Calculations on the etch step (*Si)(*SiF)SiF2 + F2(g) → (*Si)SiF3 + *SiF2 (F2 breaking the Si-Si chain bond; once the site has reacted with 1 F2) on F-terminated Si(110) (one F per surface Si atom) (simulation cell of 1.25 nm²) with r²SCAN+rVV10 (remark: a ligand bridges two atoms, which the equation doesn't show; the molecule's second half may instead land elsewhere or escape) yield a r(Si–F) of the shorter new bond in the product of 1.59 Å and a new Si–F bond length in the final state, longer of the two of 1.69 Å.